Simulation summary

Q: What does r²SCAN-D4//PBE0-D3(BJ) give for the gas-phase reaction BCl3(OMe2) → BCl3 + Me2O (remark: this method missed its lab check)?
A: The ΔH_diss(298 K) of the bond is 46.3 kJ/mol.

Q: What does RPBE-D3//r²SCAN+rVV10 give for HCl adsorbed on Si(111), with one F on each top Si atom (coverage 0.87 per nm², intact) (remark: not checked against measurements; an idealized termination)?
A: The E_ads (negative for stable adsorption) is -0.11 eV.

Task: estimate the DFT-PBEsol result for the band of the rock of CH3 bonded to Si (mixed with the antisymmetric Si-C stretch of CH3 bonded to Si; the 2nd highest in wavenumber of 3 such; 2 modes per cell) at the reacting site after the step Ge-H* + SiMe3(NMe2) → Ge-SiMe3* + HNMe2 on Ge(100)-(2×1) with the dangling bond of each dimer atom saturated by H (1.3 nm² supercell) (remark: not checked against measurements; the product may have lower forms; rough, from few k-points).
Answer: infrared intensity per cell, sum of the two in-plane polarizations 3.6 km/mol

Q: What does DFT-r2SCAN give for polar orthorhombic (Pca21) Hf0.5Zr0.5O2 with Sr on 6.25% of the cation sites and compensating vacancies on 3.12% of the O sites ((001) film, equibiaxial strain 0%, one SQS realization, cell contents Hf15Zr15Sr2O62) (remark: not checked against measurements)?
A: The mean static dielectric constant at fixed strain is 24.1, the static dielectric constant normal to the film at fixed strain is 26.2, the mean optical dielectric constant is 4.75, the static dielectric constant along the long a axis at fixed strain is 21.7, the b-axis static k value at fixed strain is 24.3 and the static relative permittivity ε_r along the polar c-axis at constant strain is 26.2.

Task: estimate the PBEsol on rescaled r²SCAN geometries result for cleavage on the (010) plane of HfO2 (P21/c) (baddeleyite structure, axes a < b < c, β = 100°, cut between atomic planes 0.08 Å apart, with O outermost on both sides) (remark: not checked against measurements; may depend on the slab's thickness; the slab may have begun to change phase, so it may depend on the thickness).
Answer: work of cleavage into two relaxed (1×1) surfaces 3.11 J/m^2

Q: What does ωB97M-V//ωB97X-D3(BJ) give for the gas-phase dissociative electron attachment e⁻ + ZnMe(OSiMe3) → Zn(OSiMe3) + CH3⁻ (remark: not checked against measurements)?
A: The 0 K thermochemical limit for the reaction is 3.25 eV.

Task: estimate the RPBE//rev-vdW-DF2 result for the reaction Mo(CH2CHCH2)Cp(CO)* → Mo(CH2CHCH2)(Cp)* + CO* on Mo(110) (remark: this method puts whole depositions too far uphill).
Answer: reaction energy for separately adsorbed reactants and products 0.22 eV

Task: estimate the DD-r²SCAN result for the (Vac_Si + F_C) complex in 4H-silicon carbide (hexagonal (h) Si site and quasicubic (k) C site, spin moment 2 μB (q = +1) and 1 μB (q = 0), metastable at q = 0).
Answer: (+/0) CTL above the VBM 1.91 eV and (+/0) CTL below the CBM 1.60 eV

Q: What does harmonic transition-state theory on rev-vdW-DF2 give for NiCl2* + SiCl3* → NiCl* + SiCl4* on NiSi(111) (Ni/Si termination) (remark: this method missed its lab check on barriers; further bonds break past the saddle)?
A: The log10 of the reverse rate constant in s⁻¹ at 300 °C, per site at unit coverages is 13.1.

Task: estimate the transition-state theory on ωB97M-V//r²SCAN+rVV10 result for Mo(CO)6 adsorbed on a full inhibitor layer of (dimethylamino)trimethylsilane (bound by SiMe3(NMe2) + H* → SiC3H9* + C2H7N; 2.8 per nm²), less one molecule per cell, on a-SiO2 with a surface OH coverage of 4.1 per nm² (1.45 nm² surface unit cell) (remark: not checked against measurements; one patch of a glass that a learned potential made; the slab has a lower form; with estimated vibrations).
Answer: k_B T² d ln k_des/dT for molecular desorption at 250 °C 0.55 eV, log10(k_des/s⁻¹) for molecular desorption at 150 °C 9.9, log10(k_des/s⁻¹) for molecular desorption at 250 °C 11.1 and log10(k_des/s⁻¹) for molecular desorption at 350 °C 12.0

Task: estimate the harmonic transition-state theory on RPBE//rev-vdW-DF2 result for the surface reaction of acac ligands with adsorbed H2O2 to adsorbed Hacac and OOH on Rh(111) (Hacac: acetylacetone (enol), acac: acetylacetonate) (remark: the path may rise further; only an estimate, as no saddle converged).
Answer: log10 of the forward reaction rate per site in s⁻¹ at unit coverages and 200 °C 12.1, log10 of the forward reaction rate per site in s⁻¹ at unit coverages and 300 °C 12.1 and log10 of the forward reaction rate per site in s⁻¹ at unit coverages and 400 °C 12.1

Q: What does DFT-r2SCAN give for H_i near the pseudomorphic Si0.75Ge0.25/Si(001) interface (Si0.75Ge0.25 side of interface 1, 1.3 Å in, coordinated by 2 Si when charged +1 and by 1 Si when charged -1) (remark: one site in one model; shallow levels aren't counted; its depth differs with its charge)?
A: The stable charge state at the VBM of Si0.75Ge0.25 is 1 e and the q(E_F = E_CBM), Si0.75Ge0.25 is -1 e.

Q: What does RPBE//rev-vdW-DF2 give for Al(CH3)2F* → Al(CH3)F* + CH3* on W(110) (remark: this method puts whole depositions too far uphill; a bond is so stretched that an adsorbate may be little more than its pieces)?
A: The reaction energy for separately adsorbed reactants and products is -0.58 eV.

Q: What does DFT-r2SCAN give for W at the symmetric [1-210] tilt grain boundary with (10-13) boundary plane in hcp Ru (Ru-site substitution at the site of greatest compression, GB area per solute 0.67 nm²) (remark: this method missed its lab check)?
A: The segregation energy relative to a substitutional site in bulk Ru (negative = favorable segregation) is 0.10 eV.

Task: estimate the DFT-r2SCAN result for B2 osmium monosilicide (remark: not checked against measurements).
Answer: ballistic-limit conductance per cross-sectional area, current crossing the (001) plane 0.441 ×10¹⁵ S/m², ballistic-limit conductance per cross-sectional area, current crossing the (110) plane 0.469 ×10¹⁵ S/m², ballistic-limit conductance per cross-sectional area, current crossing the (111) plane 0.483 ×10¹⁵ S/m² and orientation-averaged ballistic conductance per unit area 0.466 ×10¹⁵ S/m²

Task: estimate the DFT-r2SCAN result for a Ga atom (bonded to 4 O; 3.33 Å from the defect) at an O vacancy (charge +2; the missing O was bonded to 2 In and 2 Zn; nearest metals Zn at 2.3 Å, In at 2.5 Å, Zn at 3.1 Å, Ga at 3.3 Å and In at 3.3 Å) in low-density a-InGaZnO4 model with ρ = 5.24 g·cm⁻³ (remark: not checked against measurements; a learned potential made the glass; without the cell's charged background, about 0.2 eV higher per unit of positive charge; with the core hole its sign may differ).
Answer: initial-state Ga 1s core-level shift (CLS) from the mean Ga binding energy in the defect-free film 0.38 eV and initial-state contribution to the Ga 1s binding energy shift, referenced to the same atom with no defect present 0.02 eV

Q: What does r²SCAN+rVV10 give for AlN in the NaCl (B1) structure containing 16.7% scandium on the metal sites (σ = 0, single SQS configuration, Al40Sc8N48)?
A: The effective coordination number (ECN) of Al is 5.9, the average bond length of Al is 2.043 Å, the effective coordination number (ECN) of Sc is 5.9, the average bond length of Sc is 2.139 Å, the effective coordination number (ECN) of N is 5.9 and the average bond length of N is 2.056 Å.

Q: What does r²SCAN-D4/SMD//B3LYP-D4 give for the aqueous cleavage of the Si-F bond of SiF3-F by NH3 (3 further explicit waters, etchant at 1 mol/L, associative path) (remark: this method missed its lab check; no saddle was found, so a constrained structure stands in for it; in ωB97M-V/SMD it lies below a neighboring minimum, so is no barrier from that side)?
A: The free energy of TS1 with respect to the isolated reactants at 25 °C (Si–O formation with 2 H transfers) is 29.1 kJ/mol.

Task: estimate the HSE06 on r²SCAN geometries result for an O atom (bonded to 3 In and 1 Ga at 1.85 to 2.55 Å) in a-InGaO (In:Ga = 1:1) (non-defective cell, melt-quench realization 1) (remark: such values missed their lab check; a learned potential made the glass).
Answer: ¹⁷O quadrupole coupling constant (C_Q) 2.87 MHz

Task: estimate the scalar-relativistic r²SCAN result for a neutral He atom interacting with a neutral Sr atom in vacuum (lowest state found, positive when the dipole vector (− to +) points toward Sr).
Answer: dipole at 0.7 Å internuclear separation 2.16 D, dipole at 0.8 Å internuclear separation 2.71 D, dipole at 0.9 Å internuclear separation 2.94 D, dipole at 1 Å internuclear separation 2.75 D, dipole at 1.1 Å internuclear separation 2.24 D and dipole at 1.2 Å internuclear separation 1.54 D

Q: What does DFT-r2SCAN give for the (Vac_Zn + Ga_Zn) complex in zincite (zinc oxide) (in the lowest-energy configuration along its migration path) (remark: a rival form or path lies close; not checked against measurements)?
A: The lowest principal value of the defect elastic dipole, q = -1, Fermi energy at the valence-band maximum (expansion positive) is -1.6 eV, the intermediate principal component of the defect elastic dipole in charge state -1, Fermi energy at the valence-band maximum, positive for a defect that expands the host is -0.9 eV and the most positive principal value of the elastic dipole tensor for charge state -1, Fermi level pinned at the VBM (positive for an expansive defect) is -0.1 eV.

Task: estimate the r²SCAN with HSE06 band edges result for the F_i defect in ordered Hf0.5Zr0.5O2 (No. 65) (remark: a lower state may be missing; the guest may have taken a host atom's site; the host's gap may be too narrow; the carriers probably lie mostly on the host's atoms).
Answer: (+/−) CTL above the VBM 1.81 eV and (+/−) CTL below the CBM 3.49 eV

Q: What does transition-state theory on optB88-vdW//r²SCAN+rVV10 give for the reaction [C5H7O2]* + Ru(tmm)(CO)3 → [C5H7O2]Ru(tmm)(CO)2* + CO (Ru(tmm)(CO)3 = tricarbonyl(trimethylenemethane)ruthenium) at a full inhibitor layer of acetylacetone (enol) (bound by Hacac → C5H7O2* + ½ H2; 3.4 per nm²) on bare TiN(100) (1.78 nm² cell, gas at 10 Pa) (remark: not checked against measurements; from a constrained structure, not a true saddle; its electronic state is in doubt; with estimated vibrations)?
A: The log10 of the first-order rate constant for reaction of the adsorbed species, in s⁻¹, at 250 °C is -38.6.

Q: What does ωB97M-V//PBE0-D3(BJ) give for the gas-phase reaction Si(NMe2)3(OEt) → Si(NMe2)3(OH) + C2H4 (remark: not checked against measurements)?
A: The ΔH^‡(298 K), single step is 267.5 kJ/mol, the single-step Gibbs free energy barrier at 298 K and 1 bar is 266 kJ/mol, the single-step Gibbs free energy barrier at 500 K and 1 bar is 265 kJ/mol and the single-step Gibbs free energy barrier at 700 K and 1 bar is 264 kJ/mol.